First-principles data

crystal & symmetry & case & method & remark & result \\
\hline
InGaZnO₄ (amorphous, bare surface) & - & C atom (bonded to H, 2 C and Hf; one of 5 alike) of intact adsorbed HfCp(NMe2)3, at a coverage of 0.86/nm² & r2SCAN on r2SCAN+rVV10 geometries & one small patch, and a learned potential made the glass & ground-state Bader charge of C -0.23 e; Bader charge on C in the core-hole state, including the charge of the hole -1.26 e; increase in the adsorbate's Bader electron population with the core hole (an overestimate of the charge transfer) 0.15 \\
wurtzite Ga0.75Sc0.25N with Y on 2.08% of the cation sites & - & stress-free, one quasi-random Ga35Sc12YN48 cell & LDA & not checked against measurements & piezoelectric coupling coefficient kt^2 8.5 % \\
AlN (wurtzite), La content 16.7% of all cation sites, adjacent basal planes filled in turn by La & - & zero stress, Al₄₀La₈N₄₈ supercell, homogeneous polarization switching via the layered hexagonal phase & HSE06 on r2SCAN+rVV10 geometries & - & calculated band gap Eg (at the transition state) 1.65 eV \\
hydroxylated monoclinic HfO2(-111), with 2.3 terminal OH and 2.3 bridging OH per nm² & - & surface Hf atom (bonded to 6 O, and to S of the adsorbate; 1.8 Å below the adsorbate-free surface's top heavy atom) beside intact adsorbed BuSH, coverage 0.76 per nm² & r2SCAN on r2SCAN+rVV10 geometries & - & ground-state Bader charge of Hf 2.62 e; Bader charge on Hf in the core-hole state, including the charge of the hole 2.73 e \\
C₂H₂ adsorbed on OH-terminated amorphous Al₂O₃ (7.2 OH nm⁻²) & - & coverage 0.90 per nm², reacted: C2H3O (with OH from the surface, on Al) & HSE06-D3//r2SCAN+rVV10 & not checked against measurements; one small patch, and a learned potential made the glass; the surface is metastable, as it has a lower form; other products may be lower & reactive adsorption energy from the gas (negative if exothermic) -0.87 eV \\
Mo (110), bare & - & reaction HfCl4 → HfCl3* + Cl* at a full inhibitor layer of butylphosphonic acid (bound by BuPO3H2 → PC4H10O3* + ½ H2; 5.9 per nm²), 1.54 nm² surface unit cell & optB88-vdW//r2SCAN+rVV10 & not checked against measurements; a product has no bond to the surface, and might desorb; includes a rearrangement of the surface; the inhibitors move aside, over an unknown barrier & ΔEr for forming the adsorbed products from the non-interacting reactants -0.43 eV \\
CO₂ on C-precovered Ir(111) (3.9 C/nm²) & - & 1.03 nm² surface supercell & r2SCAN+rVV10//rev-vdW-DF2 & the same calculation in rev-vdW-DF2 missed its lab check on clean surfaces; the search may have missed a lower arrangement of the layer & adsorption energy E_ads (negative = bound) -0.29 eV; shift in adsorption energy vs. the clean surface (positive if weaker) -0.03 eV \\
hexagonal Zr₅CuSb₃ (zirconium copper antimonide) & P6₃/mcm & r2SCAN-optimized geometry & LAK + Boltzmann transport with a constant mean free path & not checked against measurements & [ρ(B) − ρ(0)]/ρ(0) (orbital, B ⊥ J, mean of three axes, Bλ = 100 T nm) 3.1 %; [ρ(B) − ρ(0)]/ρ(0) (orbital, B ⊥ J, mean of three axes, Bλ = 1000 T nm) 62 %; relative resistivity change from orbital motion in a longitudinal magnetic field, averaged over three axes at Bℓ = 100 T nm 1.5 %; relative resistivity change from orbital motion in a longitudinal magnetic field, averaged over three axes at Bℓ = 1000 T nm 23 % \\